Computed values

the elementary step MoOF2* + * → MoF2* + O* on Mo(110) was studied in r²SCAN+rVV10//rev-vdW-DF2 (remark: the same calculation in rev-vdW-DF2 missed its lab check; the saddle has no imaginary mode on a rigid slab; the barrier may be too low, as DFT didn't follow the whole path), where its activation energy from the adsorbed reactant equals 0.24 eV.
*CH3CHCHC → *CH2CHCHC + *H on the Al/Rh-terminated RhAl(110) facet was studied in r²SCAN+rVV10//rev-vdW-DF2 (remark: the same calculation in rev-vdW-DF2 missed its lab check; the barrier may be far too high, as the path may not begin at the reactant's lowest pose), where its activation energy from the adsorbed reactant equals 0.91 eV.
scission of surface-bound NH2NH into surface-bound NH2 and NH on Ru(10-15) was studied in r²SCAN+rVV10//rev-vdW-DF2 (remark: the same calculation in rev-vdW-DF2 missed its lab check), where its activation energy from the adsorbed reactant equals 0.71 eV.
the elementary step CO* -> C* + O* on the W(110) surface was studied in rev-vdW-DF2 (remark: this method missed its lab check), where its activation energy from the adsorbed reactant equals 0.64 eV and its apparent activation energy relative to the gas-phase reactant equals -1.41 eV.
the elementary step NH2* + * → NH* + H* on Ir(211) was studied in rev-vdW-DF2 (remark: this method missed its lab check), where its activation energy from the adsorbed reactant equals 1.38 eV.
the elementary step CH2CH(CH2)O* + * → CH2CHCH2* + O* on Rh(211) was studied in RPBE//rev-vdW-DF2, where its activation energy from the adsorbed reactant equals 0.51 eV.
Ta(CH3)Cl(ads) → Ta(CH3)(ads) + Cl(ads) on ε-TaN(10-11) (N termination) was studied in rev-vdW-DF2 (remark: this method missed its lab check), where its activation energy from the adsorbed reactant equals 0.63 eV.
CHCHCH* dissociation to CHCCH* + H* over the hexagonal MoSi2(10-11) surface with Si termination was studied in r²SCAN+rVV10//rev-vdW-DF2 (remark: the same calculation in rev-vdW-DF2 missed its lab check), where its activation energy from the adsorbed reactant equals 1.24 eV.
dissociation of adsorbed CF2CCHC(CF2)O into CFCCHC(CF2)O* and F* on Al-terminated θ-CuAl2(001) was studied in r²SCAN+rVV10//rev-vdW-DF2 (remark: the same calculation in rev-vdW-DF2 missed its lab check), where its activation energy from the adsorbed reactant equals 0.16 eV.
Within rev-vdW-DF2, the reaction Al(CH3CH(CH2)CH3)2(dmap)* → Al(CH3CH(CH2)CH3)2* + dmap* on Al/Ni-terminated NiAl(110) (dmap: 1-dimethylamino-2-propoxide) (remark: this method missed its lab check; only an estimate, as no saddle converged) is found to have an activation energy from the adsorbed reactant of 0.84 eV and an apparent activation energy relative to the gas-phase reactant of -1.00 eV.
the reaction SiH3I* → SiH2I* + H* on Ru/Si-terminated CsCl-type RuSi(110) was studied in optB88-vdW//rev-vdW-DF2 (remark: the same calculation in rev-vdW-DF2 missed its lab check; a pose with a barely broken bond is lower; it probably has a faster way to split), where its activation energy from the adsorbed reactant equals 0.29 eV.
Within r²SCAN+rVV10//rev-vdW-DF2, the reaction Ti(CH3)Cl2* → TiCl2* + CH3* on Si-terminated C54-TiSi2(111) (remark: the same calculation in rev-vdW-DF2 missed its lab check; a pose that displaces a surface atom is lower; the top lies below the separated reactants or products) is found to have an activation energy from the adsorbed reactant of -0.05 eV.